Compound, Functional, Remark, Hole barrier from the film into the substrate [eV], Electron barrier from the substrate into the film [eV]
R3̄m KPrO₂(0001)/Fm3̄m Rb₂SnCl₆(111) junction, r²SCAN+rVV10 with HSE06 band edges, 4f levels left out, 2.83, 4.08
R3c BiFeO3(11-20) on Fm-3m CaF2(110), r²SCAN+rVV10 with HSE06 band edges, -, 3.18, -2.93
C2/c CaAl₄O₇(100)/P4₂/mnm GeO₂(101) junction, r²SCAN+rVV10 with HSE06 band edges, -, 0.27, 2.40
Pmn2₁ Ag₃PSe₄(010)/Pnma YF₃(101) junction, r²SCAN+rVV10 with HSE06 band edges, -, 4.86, -4.13